Computed values

Formula, Space group, Method, "Near-Fermi-level density of states (DOS, window half-width ≈ 0.2 eV) [states/eV per atom]", Spin polarization near EF [%]
Hg2CrO4 (mercury chromium oxide), "I4/mmm, No. 139", GGA-PBE, 0.332, 21.64